At the LDA level, BiTeF [P3m1] (+1.6% uniaxial strain along [11-20]) (remark: doubtful: it relaxed to a cell whose proportions differ from the given one's by over 8%) shows a lowest optical phonon at the zone centre (negative if imaginary) of 101.3 cm⁻¹.
At the GGA-PBEsol level, BiZn<sub>2</sub>ScO<sub>6</sub> [R3] shows a lowest optical phonon at the zone centre (negative if imaginary) of 99.61 cm⁻¹.
At the MACE-MPA-0 (machine-learned potential) level, ZrSi2-type hafnium disilicide (at 16 GPa) shows a lowest optical phonon at the zone centre (negative if imaginary) of 124.3 cm⁻¹.
At the GGA-PBEsol level, ScInW2O8 [P-3m1] shows a lowest optical phonon at the zone centre (negative if imaginary) of 14.62 cm⁻¹, a mean electronic relative permittivity of 3.657, a long-wavelength refractive index (mean over directions) of 1.912 and a birefringence (extraordinary less ordinary index) of -0.087.
According to HISS, HgV<sub>3</sub> [Pm-3n] (remark: doubtful) has a lowest optical phonon at the zone centre (negative if imaginary) of 84.41 cm⁻¹.
According to GGA-PBEsol, Cu2GeS3 [Imm2] (-0.75% uniaxial strain along [010]) has a lowest optical phonon at the zone centre (negative if imaginary) of 67.99 cm⁻¹.
According to GGA-PBEsol, MoPt2 [Immm] (-0.5% uniaxial strain along [100]) has a lowest optical phonon at the zone centre (negative if imaginary) of 111.0 cm⁻¹.
At the GGA-PBEsol level, Al<sub>6</sub>RhNi<sub>3</sub>Nb<sub>2</sub> [I4mm] (at 5 GPa) shows a lowest optical phonon at the zone centre (negative if imaginary) of 130.7 cm⁻¹.
According to PET-MAD-S 1.6+D3(BJ) (machine-learned potential), TeSe<sub>2</sub> [C2] (remark: doubtful: it relaxed to a cell whose proportions differ from the given one's by over 8%) has a lowest optical phonon at the zone centre (negative if imaginary) of 90.36 cm⁻¹.
At the GGA-PBEsol level, VWCo2Sb2 [P-4m2] shows a lowest optical phonon at the zone centre (negative if imaginary) of 95.46 cm⁻¹.
According to GGA-PBEsol, ordered In<sub>0.125</sub>Ga<sub>0.75</sub>Al<sub>0.125</sub>N [P-42m] has a lowest optical phonon at the zone centre (negative if imaginary) of 124.4 cm⁻¹, a mean lattice thermal conductivity at 300 K of 68.75 W/(m K), a lattice thermal conductivity across the c axis at 300 K of 72.35 W/(m K), a lattice thermal conductivity along the c axis at 300 K of 61.55 W/(m K) and a mean lattice thermal conductivity at 300 K with a single isotope of each element of 72.39 W/(m K).
At the r²SCAN level, TaAu5 [C2/m] (at 6 GPa) shows a lowest optical phonon at the zone centre (negative if imaginary) of 42.44 cm⁻¹.
According to GGA-PBEsol, Ga<sub>2</sub>IrSc [Cmcm] has a lowest optical phonon at the zone centre (negative if imaginary) of 65.35 cm⁻¹.
At the HSE level, gadolinium vanadate (GdVO<sub>4</sub>) [P4/nbm] (-3% uniaxial strain along [110], other dimensions held) shows a lowest optical phonon at the zone centre (negative if imaginary) of 107.6 cm⁻¹.
At the r²SCAN level, ordered AuGe<sub>0.5</sub>Si<sub>0.5</sub>S<sub>2</sub> [Fmm2] (on the lattice of Ag2GeSiS4) shows a lowest optical phonon at the zone centre (negative if imaginary) of -33.16 cm⁻¹, a mean electronic relative permittivity of 9.373 and a long-wavelength refractive index (mean over directions) of 3.062.
At the GGA-PBEsol level, Mg3BN3 [P63/mmc] shows a lowest optical phonon at the zone centre (negative if imaginary) of 48.26 cm⁻¹, a mean electronic relative permittivity of 4.226 and a long-wavelength refractive index (mean over directions) of 2.056.